Relaxed structures from a DFT study of La on Hf's site in HfZrO4 (Pc)

They can include metastable forms and reference structures, such as a clean host or a free molecule. Learned potentials proposed many of the starting structures, and made any amorphous part.

A periodic cell (Hf23LaO96Zr24, charge +1, net moment 2 μB), relaxed in HSE06:
144
Lattice="-5.2731 -10.1022 5.0861 -5.25 5.0511 -10.1482 5.2808 -5.0511 -10.1641" pbc="T T T"
Zr -0.144 -1.229 -17.734
O -1.373 -4.84 -16.511
O -1.383 0.19 -16.445
O -0.703 -2.201 -15.933
Hf -2.445 -6.172 -15.293
Hf 0.199 -3.89 -15.233
Hf -2.433 -1.17 -15.206
O -3.823 -5.195 -13.978
O -1.184 -4.898 -13.959
O -3.81 -0.171 -13.955
O -1.18 0.18 -13.934
O -2.045 -7.287 -13.467
O -4.545 -2.86 -13.411
O 0.716 -2.879 -13.425
O -1.91 -2.183 -13.409
O -4.25 -7.719 -13.233
Zr -0.125 -6.194 -12.662
Zr -2.77 -3.855 -12.673
Zr 2.476 -3.88 -12.729
Zr -0.142 -1.185 -12.683
Zr -2.769 1.189 -12.664
Zr -2.74 -9.046 -12.597
Zr -5.445 -6.113 -12.634
O 3.755 -4.971 -11.49
O -4.038 -10.299 -11.372
O -1.372 -9.961 -11.373
O -4.03 -5.221 -11.392
O 1.186 -5.213 -11.421
O -1.417 -4.875 -11.414
O -4.029 -0.188 -11.409
O -1.394 0.181 -11.403
O -0.731 -7.254 -10.913
O -5.964 -7.237 -10.888
O -3.33 -2.857 -10.863
O 1.996 -2.873 -10.88
O -5.963 -2.195 -10.893
O -0.687 -2.194 -10.876
O -3.319 2.163 -10.836
O -3.296 -7.975 -10.742
Hf 0.194 -8.908 -10.181
Hf -2.451 -11.314 -10.114
Hf -5.086 -8.919 -10.123
Hf 2.803 -6.26 -10.14
Hf -2.452 -6.237 -10.133
Hf -5.066 -3.851 -10.115
Hf 0.187 -3.869 -10.138
Hf -2.437 -1.174 -10.141
Hf -5.069 1.175 -10.137
O -3.831 -10.297 -8.851
O -1.198 -9.89 -8.884
O -3.818 -5.232 -8.87
O 1.413 -5.24 -8.889
O -6.443 -4.88 -8.87
O -1.181 -4.869 -8.885
O -3.815 -0.197 -8.877
O -6.447 0.161 -8.888
O -1.19 0.179 -8.88
O 3.971 -4.983 -8.783
O 0.715 -7.917 -8.38
O 3.358 -7.295 -8.367
O 0.793 -2.822 -8.387
O -7.149 -2.195 -8.383
O -1.894 -12.289 -8.341
O -4.564 -7.929 -8.301
O -7.18 -7.234 -8.334
O -1.921 -7.215 -8.319
O -4.536 -2.873 -8.327
O -1.894 -2.197 -8.348
O -4.555 2.153 -8.318
Zr -0.081 -11.235 -7.754
Zr -2.821 -8.888 -7.627
Zr 2.486 -8.919 -7.627
Zr -5.413 -6.216 -7.586
Zr -0.145 -6.24 -7.609
Zr -8.025 -3.877 -7.615
Zr -2.768 -3.874 -7.597
Zr 2.489 -3.904 -7.606
Zr -5.401 -1.184 -7.604
Zr -0.153 -1.18 -7.599
Zr -2.777 1.179 -7.609
O 1.236 -10.228 -6.39
O -9.204 -5.323 -6.382
O -4.05 -10.284 -6.307
O -1.4 -9.909 -6.291
O -4.024 -5.243 -6.329
O 1.234 -5.229 -6.342
O -1.393 -4.873 -6.338
O -6.637 -4.837 -6.313
O -4.027 -0.187 -6.332
O -1.401 0.178 -6.34
O -0.743 -11.83 -5.855
O -8.537 -2.736 -5.947
O -3.341 -7.926 -5.793
O 1.915 -7.888 -5.808
O -0.723 -7.258 -5.805
O -5.988 -7.229 -5.786
O -3.346 -2.87 -5.791
O 1.924 -2.849 -5.82
O -0.712 -2.201 -5.812
O -5.955 -2.149 -5.758
O -3.35 2.18 -5.781
La 0.079 -13.857 -5.065
Hf -5.108 -8.905 -5.063
Hf 0.202 -8.906 -5.06
Hf -7.731 -6.215 -5.061
Hf -2.452 -6.22 -5.073
Hf -5.09 -3.866 -5.069
Hf 0.189 -3.871 -5.07
Hf -2.447 -1.188 -5.075
Hf -2.573 -11.247 -5.009
O -3.856 -10.254 -3.76
O -1.249 -9.874 -3.777
O -3.834 -5.211 -3.814
O -6.467 -4.875 -3.776
O -1.193 -4.871 -3.822
O -3.836 -0.195 -3.807
O -1.199 0.17 -3.818
O -9.086 -5.264 -3.712
O -1.756 -12.385 -3.366
O -4.559 -7.907 -3.27
O -1.939 -7.198 -3.255
O 0.71 -2.87 -3.268
O -1.937 -2.204 -3.289
O -7.188 -7.238 -3.238
O -4.638 -2.86 -3.247
Zr -2.798 -8.871 -2.508
Zr -5.414 -6.246 -2.515
Zr -0.149 -6.215 -2.54
Zr -2.794 -3.873 -2.544
Zr -0.153 -1.193 -2.522
O -4.043 -10.285 -1.257
O -4.042 -5.229 -1.27
O -1.41 -4.854 -1.275
O -1.42 -9.906 -1.236
O -3.363 -7.899 -0.716
O -5.983 -7.248 -0.691
O -3.373 -2.852 -0.749
O -0.712 -2.194 -0.706
Hf -2.466 -11.286 0.026
Hf -5.096 -8.948 0.007
Hf -2.425 -6.229 -0.013
O -3.841 -10.27 1.249
O -3.827 -5.224 1.233
O -4.583 -7.932 1.822

A periodic cell (Hf23LaO96Zr24, charge +2, net moment 3 μB), relaxed in HSE06:
144
Lattice="-5.2731 -10.1022 5.0861 -5.25 5.0511 -10.1482 5.2808 -5.0511 -10.1641" pbc="T T T"
Zr -0.133 -1.214 -17.738
O -1.355 -4.859 -16.507
O -1.406 0.184 -16.45
O -0.704 -2.186 -15.933
Hf -2.43 -6.086 -15.183
Hf 0.211 -3.869 -15.241
Hf -2.456 -1.188 -15.21
O -1.183 -4.844 -13.959
O -3.82 -0.175 -13.958
O -3.85 -5.231 -13.935
O -1.196 0.174 -13.941
O -1.892 -7.219 -13.433
O -4.548 -2.868 -13.415
O 0.723 -2.864 -13.431
O -1.921 -2.168 -13.396
O -4.447 -7.886 -13.046
Zr -2.701 -8.963 -12.719
Zr -0.146 -6.248 -12.69
Zr 2.475 -3.883 -12.727
Zr -2.784 -3.83 -12.663
Zr -0.143 -1.189 -12.676
Zr -2.783 1.185 -12.669
Zr -5.444 -6.185 -12.612
O 3.779 -4.946 -11.482
O -4.029 -10.274 -11.379
O -1.409 -9.911 -11.395
O -4.013 -5.236 -11.37
O 1.204 -5.223 -11.421
O -1.383 -4.819 -11.415
O -4.033 -0.186 -11.413
O -1.398 0.188 -11.409
O -3.325 -7.875 -10.867
O -0.763 -7.236 -10.879
O -3.338 -2.857 -10.864
O 1.992 -2.867 -10.882
O -5.974 -2.195 -10.891
O -0.688 -2.177 -10.87
O -5.954 -7.237 -10.813
O -3.329 2.165 -10.847
Hf 0.186 -8.902 -10.177
Hf 0.214 -3.858 -10.159
Hf -5.078 1.191 -10.155
Hf -2.465 -11.288 -10.138
Hf -5.155 -8.984 -10.135
Hf 2.798 -6.246 -10.148
Hf -2.401 -6.083 -10.115
Hf -5.08 -3.848 -10.118
Hf -2.438 -1.167 -10.149
O -3.838 -10.276 -8.87
O -1.22 -9.878 -8.899
O -3.816 -5.198 -8.852
O 1.403 -5.243 -8.889
O -6.446 -4.881 -8.87
O -1.185 -4.842 -8.885
O -3.836 -0.188 -8.89
O -6.467 0.181 -8.904
O -1.204 0.177 -8.881
O 3.977 -4.975 -8.8
O -4.547 -7.933 -8.352
O 0.707 -7.927 -8.36
O 3.346 -7.286 -8.353
O -1.936 -7.217 -8.371
O 0.763 -2.831 -8.38
O -7.151 -2.187 -8.387
O -1.897 -12.283 -8.349
O -7.186 -7.231 -8.317
O -4.551 -2.855 -8.338
O -1.919 -2.18 -8.346
O -4.563 2.159 -8.325
Zr -0.108 -11.227 -7.755
Zr -5.404 -1.141 -7.682
Zr -2.824 -8.885 -7.622
Zr 2.481 -8.92 -7.617
Zr -5.404 -6.243 -7.603
Zr -0.151 -6.245 -7.613
Zr -7.98 -3.902 -7.641
Zr 2.47 -3.903 -7.616
Zr -2.779 -3.841 -7.576
Zr -0.164 -1.181 -7.598
Zr -2.782 1.182 -7.615
O 1.246 -10.269 -6.361
O -9.181 -5.3 -6.39
O -4.049 -10.284 -6.314
O -1.388 -9.936 -6.305
O -4.003 -5.277 -6.324
O 1.22 -5.248 -6.34
O -6.6 -4.863 -6.329
O -1.402 -4.881 -6.339
O -4.057 -0.215 -6.335
O -1.411 0.188 -6.331
O -0.722 -11.853 -5.832
O -3.341 -7.937 -5.799
O 1.919 -7.927 -5.782
O -0.728 -7.286 -5.826
O -5.975 -7.242 -5.797
O 1.916 -2.857 -5.822
O -8.29 -2.786 -5.833
O -3.417 -2.849 -5.795
O -6.036 -2.235 -5.795
O -0.748 -2.22 -5.828
O -3.349 2.183 -5.798
Hf -5.111 -8.915 -5.058
Hf 0.182 -8.934 -5.052
Hf -7.72 -6.231 -5.08
Hf -2.437 -6.246 -5.073
Hf 0.18 -3.877 -5.071
Hf -2.452 -1.181 -5.068
La 0.108 -13.862 -5.041
Hf -2.571 -11.243 -5.001
Hf -5.046 -3.978 -5.043
O -3.867 -10.258 -3.761
O -1.251 -9.896 -3.775
O -3.824 -5.241 -3.809
O -6.448 -4.904 -3.791
O -1.196 -4.88 -3.822
O -3.845 -0.191 -3.815
O -1.201 0.171 -3.816
O -9.052 -5.269 -3.747
O -1.83 -12.364 -3.346
O -4.558 -7.913 -3.262
O -1.932 -7.22 -3.258
O -4.567 -2.878 -3.272
O 0.71 -2.862 -3.278
O -1.92 -2.2 -3.295
O -7.184 -7.254 -3.244
Zr -2.796 -8.892 -2.502
Zr -5.418 -6.266 -2.496
Zr -0.156 -6.22 -2.538
Zr -2.785 -3.863 -2.541
Zr -0.148 -1.182 -2.521
O -4.051 -5.225 -1.267
O -1.41 -4.857 -1.275
O -4.063 -10.283 -1.249
O -1.427 -9.929 -1.23
O -3.372 -7.902 -0.701
O -5.98 -7.223 -0.672
O -3.383 -2.848 -0.744
O -0.719 -2.184 -0.718
Hf -2.479 -11.296 0.029
Hf -5.1 -8.939 0.023
Hf -2.446 -6.223 -0.021
O -3.839 -10.263 1.245
O -3.844 -5.226 1.24
O -4.565 -7.941 1.907

A periodic cell (Hf23LaO96Zr24, net moment 1 μB), relaxed in HSE06:
144
Lattice="-5.2731 -10.1022 5.0861 -5.25 5.0511 -10.1482 5.2808 -5.0511 -10.1641" pbc="T T T"
Zr -0.133 -1.205 -17.737
O -1.367 -4.851 -16.502
O -1.388 0.196 -16.45
O -0.7 -2.191 -15.934
Hf -2.398 -6.202 -15.237
Hf 0.205 -3.881 -15.242
Hf -2.433 -1.173 -15.207
O -3.822 -5.237 -13.97
O -1.177 -4.848 -13.958
O -3.81 -0.172 -13.954
O -1.181 0.187 -13.94
O -1.896 -7.233 -13.441
O -4.542 -2.875 -13.413
O 0.716 -2.869 -13.43
O -1.919 -2.171 -13.4
O -4.478 -7.868 -13.134
Zr -0.148 -6.237 -12.699
Zr -2.771 -3.869 -12.68
Zr 2.468 -3.878 -12.73
Zr -0.148 -1.182 -12.686
Zr -2.771 1.192 -12.662
Zr -2.76 -8.91 -12.636
Zr -5.432 -6.195 -12.633
O 3.752 -4.972 -11.494
O -4.033 -10.297 -11.371
O -1.387 -9.928 -11.405
O -4.03 -5.23 -11.398
O 1.189 -5.22 -11.424
O -1.414 -4.868 -11.414
O -4.03 -0.189 -11.409
O -1.4 0.182 -11.403
O -0.714 -7.241 -10.89
O -3.334 -2.861 -10.868
O 1.985 -2.871 -10.882
O -5.965 -2.202 -10.893
O -0.69 -2.193 -10.875
O -5.978 -7.219 -10.827
O -3.32 2.163 -10.831
O -3.292 -7.955 -10.74
Hf 0.193 -8.912 -10.19
Hf 0.182 -3.884 -10.154
Hf -2.456 -11.282 -10.144
Hf -5.084 -8.921 -10.143
Hf 2.793 -6.26 -10.144
Hf -2.446 -6.222 -10.134
Hf -5.072 -3.868 -10.13
Hf -2.441 -1.179 -10.145
Hf -5.071 1.179 -10.136
O -3.834 -10.291 -8.854
O -1.208 -9.881 -8.899
O -3.826 -5.235 -8.874
O 1.398 -5.248 -8.89
O -6.452 -4.873 -8.869
O -1.191 -4.868 -8.884
O -3.818 -0.192 -8.882
O -6.449 0.161 -8.886
O -1.195 0.176 -8.881
O 3.951 -4.988 -8.79
O 0.709 -7.926 -8.372
O 3.352 -7.298 -8.359
O 0.752 -2.842 -8.379
O -7.157 -2.191 -8.376
O -1.903 -12.281 -8.35
O -4.57 -7.931 -8.301
O -7.196 -7.22 -8.314
O -1.929 -7.21 -8.311
O -4.539 -2.876 -8.339
O -1.91 -2.19 -8.345
O -4.557 2.161 -8.317
Zr -0.097 -11.225 -7.755
Zr -2.83 -8.886 -7.629
Zr 2.488 -8.928 -7.615
Zr -5.42 -6.216 -7.591
Zr -0.148 -6.25 -7.608
Zr -8.026 -3.872 -7.603
Zr -2.772 -3.875 -7.6
Zr 2.473 -3.904 -7.612
Zr -5.399 -1.187 -7.608
Zr -0.156 -1.185 -7.601
Zr -2.778 1.183 -7.613
O 1.232 -10.239 -6.388
O -9.203 -5.324 -6.381
O -4.06 -10.277 -6.308
O -1.403 -9.915 -6.305
O -4.023 -5.244 -6.332
O 1.228 -5.237 -6.337
O -1.394 -4.879 -6.336
O -6.633 -4.836 -6.32
O -4.021 -0.184 -6.34
O -1.401 0.184 -6.339
O -8.507 -2.758 -5.897
O -0.751 -11.835 -5.849
O -3.342 -7.928 -5.789
O 1.921 -7.899 -5.795
O -0.718 -7.274 -5.801
O -5.984 -7.227 -5.788
O -3.329 -2.872 -5.8
O 1.918 -2.852 -5.815
O -5.919 -2.154 -5.778
O -0.71 -2.199 -5.813
O -3.344 2.188 -5.789
Hf -5.114 -8.898 -5.054
Hf 0.201 -8.936 -5.056
Hf -7.731 -6.202 -5.057
Hf -2.446 -6.23 -5.073
Hf -5.077 -3.87 -5.064
Hf 0.188 -3.871 -5.068
Hf -2.445 -1.186 -5.075
La 0.074 -13.854 -5.046
Hf -2.583 -11.242 -5.008
O -3.868 -10.252 -3.76
O -1.246 -9.895 -3.783
O -3.821 -5.226 -3.817
O -6.453 -4.872 -3.796
O -1.187 -4.88 -3.819
O -3.839 -0.194 -3.816
O -1.201 0.177 -3.82
O -9.064 -5.258 -3.718
O -1.86 -12.358 -3.352
O -4.558 -7.904 -3.263
O -1.932 -7.21 -3.255
O -4.553 -2.873 -3.256
O 0.711 -2.869 -3.267
O -1.914 -2.205 -3.297
O -7.181 -7.244 -3.247
Zr -2.791 -8.885 -2.506
Zr -5.425 -6.228 -2.524
Zr -0.144 -6.228 -2.538
Zr -2.781 -3.874 -2.549
Zr -0.153 -1.184 -2.522
O -4.052 -10.282 -1.254
O -4.038 -5.234 -1.276
O -1.4 -4.863 -1.271
O -1.429 -9.914 -1.235
O -3.36 -7.903 -0.706
O -5.982 -7.229 -0.691
O -3.362 -2.867 -0.742
O -0.714 -2.193 -0.708
Hf -2.475 -11.279 0.029
Hf -5.101 -8.934 0.009
Hf -2.428 -6.229 -0.012
O -3.833 -5.228 1.231
O -3.849 -10.259 1.253
O -4.586 -7.926 1.842

A periodic cell (Hf23LaO96Zr24, charge -1), relaxed in HSE06:
144
Lattice="-5.2731 -10.1022 5.0861 -5.25 5.0511 -10.1482 5.2808 -5.0511 -10.1641" pbc="T T T"
Zr -0.126 -1.219 -17.725
O -1.375 -4.858 -16.498
O -1.385 0.195 -16.442
O -0.702 -2.197 -15.929
Hf -2.406 -6.208 -15.231
Hf 0.208 -3.886 -15.235
Hf -2.436 -1.172 -15.208
O -3.823 -5.239 -13.966
O -1.176 -4.856 -13.956
O -3.81 -0.173 -13.953
O -1.181 0.184 -13.937
O -1.893 -7.241 -13.438
O -4.547 -2.88 -13.409
O 0.707 -2.875 -13.431
O -1.922 -2.175 -13.402
O -4.466 -7.883 -13.118
Zr -0.146 -6.241 -12.69
Zr -2.776 -3.873 -12.685
Zr 2.473 -3.869 -12.701
Zr -0.14 -1.183 -12.687
Zr -2.768 1.191 -12.662
Zr -2.752 -8.922 -12.633
Zr -5.423 -6.207 -12.643
O 3.738 -5.002 -11.488
O -4.035 -10.295 -11.365
O -1.379 -9.934 -11.41
O -4.029 -5.236 -11.397
O 1.182 -5.228 -11.413
O -1.416 -4.872 -11.414
O -4.03 -0.196 -11.409
O -1.393 0.181 -11.406
O -0.709 -7.25 -10.883
O -3.334 -2.864 -10.867
O 1.933 -2.855 -10.89
O -5.965 -2.203 -10.889
O -0.702 -2.191 -10.878
O -5.976 -7.221 -10.832
O -3.315 2.149 -10.826
O -3.282 -7.96 -10.729
Hf -2.457 -11.281 -10.151
Hf 0.193 -8.933 -10.17
Hf 0.188 -3.872 -10.153
Hf -5.08 -8.919 -10.134
Hf 2.789 -6.276 -10.132
Hf -2.439 -6.224 -10.129
Hf -5.071 -3.87 -10.135
Hf -2.437 -1.18 -10.148
Hf -5.071 1.168 -10.134
O -3.837 -10.292 -8.859
O -1.212 -9.9 -8.908
O -3.822 -5.23 -8.875
O 1.405 -5.247 -8.887
O -6.45 -4.876 -8.877
O -1.191 -4.862 -8.884
O -3.81 -0.196 -8.878
O -6.441 0.149 -8.882
O -1.182 0.171 -8.887
O 3.95 -5.015 -8.77
O -1.933 -12.294 -8.391
O 0.703 -7.921 -8.362
O 3.356 -7.324 -8.358
O 0.739 -2.865 -8.35
O -7.148 -2.199 -8.374
O -4.583 -7.92 -8.308
O -7.202 -7.22 -8.315
O -1.921 -7.193 -8.3
O -4.538 -2.874 -8.342
O -1.906 -2.185 -8.346
O -4.557 2.149 -8.317
Zr -0.165 -11.245 -7.662
Zr -2.801 -8.889 -7.625
Zr 2.477 -8.942 -7.611
Zr -5.414 -6.221 -7.59
Zr -0.141 -6.232 -7.605
Zr -8.035 -3.87 -7.606
Zr -2.769 -3.869 -7.605
Zr 2.487 -3.89 -7.616
Zr -5.396 -1.191 -7.603
Zr -0.136 -1.182 -7.613
Zr -2.771 1.179 -7.613
O 1.214 -10.256 -6.358
O -1.423 -9.77 -6.352
O -9.191 -5.349 -6.388
O -4.042 -10.272 -6.326
O -4.022 -5.23 -6.335
O 1.239 -5.226 -6.337
O -6.629 -4.835 -6.322
O -1.391 -4.85 -6.337
O -4.02 -0.186 -6.334
O -1.399 0.182 -6.341
O -0.809 -12.071 -5.948
O -8.489 -2.77 -5.897
O -3.36 -7.889 -5.788
O 1.918 -7.899 -5.801
O -5.985 -7.234 -5.791
O -0.686 -7.196 -5.765
O -3.325 -2.863 -5.8
O 1.925 -2.848 -5.81
O -5.912 -2.152 -5.772
O -0.698 -2.188 -5.805
O -3.355 2.192 -5.807
Hf -2.467 -11.217 -5.106
Hf -5.09 -8.909 -5.062
Hf 0.173 -8.919 -5.085
Hf -7.72 -6.213 -5.06
Hf -2.44 -6.222 -5.077
Hf -5.075 -3.868 -5.066
Hf 0.19 -3.868 -5.07
Hf -2.437 -1.181 -5.072
La 0.087 -13.894 -5.035
O -3.836 -10.273 -3.791
O -1.22 -9.915 -3.813
O -3.817 -5.227 -3.812
O -6.442 -4.88 -3.799
O -1.186 -4.873 -3.81
O -3.828 -0.188 -3.806
O -1.192 0.175 -3.814
O -9.032 -5.298 -3.69
O -1.847 -12.358 -3.369
O -4.553 -7.919 -3.265
O -7.167 -7.26 -3.256
O -1.93 -7.222 -3.263
O -4.549 -2.873 -3.254
O 0.711 -2.874 -3.262
O -1.913 -2.211 -3.296
Zr -2.793 -8.907 -2.528
Zr -5.42 -6.24 -2.528
Zr -0.149 -6.237 -2.539
Zr -2.779 -3.878 -2.543
Zr -0.155 -1.19 -2.522
O -4.046 -10.279 -1.263
O -1.423 -9.917 -1.254
O -4.04 -5.244 -1.268
O -1.408 -4.873 -1.264
O -3.355 -7.907 -0.722
O -5.99 -7.242 -0.717
O -3.362 -2.878 -0.737
O -0.711 -2.208 -0.706
Hf -2.469 -11.276 0.025
Hf -5.094 -8.923 0.014
Hf -2.441 -6.235 0.001
O -3.848 -10.264 1.247
O -3.829 -5.223 1.248
O -4.573 -7.912 1.817
